When W2Ru5Ir (space group No. 139) is calculated with r²SCAN, the formation energy is -0.1 eV per atom.